Calculated properties

WC gives Ag₂AlInSe₄ [Pm, No. 6] (1/1 superlattice) a density of states within about 0.4 eV of the Fermi level of 0.075 states/eV per atom.
PBEsol gives HfZrTiN [Cm, No. 8] (2/2 superlattice) a density of states within about 0.4 eV of the Fermi level of 0.734 states/eV per atom.
PBEsol gives Cu₂As₂SeS [P2₁/c, No. 14] (2/2 superlattice) a density of states within about 0.4 eV of the Fermi level of 0.134 states/eV per atom.
AM05 gives Cs₂MoI₆ [P3̄m1, No. 164] a density of states within about 0.4 eV of the Fermi level of 0.451 states/eV per atom, a spin polarisation near the Fermi level of 86.33 % and a largest spin moment on one atom of 1.784 μB.
r²SCAN gives TaTi [Pmmm] (1 + 1 superlattice) a density of states within about 0.4 eV of the Fermi level of 1.196 states/eV per atom.
PBEsol predicts that Fe3Co4Cu [P4/mmm] has a density of states within about 0.4 eV of the Fermi level of 0.747 states/eV per atom, a spin polarisation near the Fermi level of -38.36 % and a largest spin moment on one atom of 2.654 μB.
r²SCAN predicts that CrN [Pnma] has a density of states within about 0.4 eV of the Fermi level of 0.627 states/eV per atom.
r²SCAN gives LaYN2 [P4/mmm] (1 + 1 superlattice) a density of states within about 0.4 eV of the Fermi level of 0.084 states/eV per atom.
HSE06 gives YCu3AsP [P-3m1] (2 + 2 superlattice) a density of states within about 0.4 eV of the Fermi level of 0.055 states/eV per atom.
HSE06 gives LaCuHg₂ [Cmcm, No. 63] a density of states within about 0.4 eV of the Fermi level of 0.539 states/eV per atom.
optB88-vdW predicts that Y₃Sc₃Zn₂N₂ [R3̄m, No. 166] (2/2 superlattice) has a density of states within about 0.4 eV of the Fermi level of 0.778 states/eV per atom.
r²SCAN predicts that CdHfPd2 [Fm-3m] has a density of states within about 0.4 eV of the Fermi level of 0.542 states/eV per atom.